Computed values

LaGaGeO5 (Pbam) / HSE06 / calculated minimum direct energy gap: 5.13 eV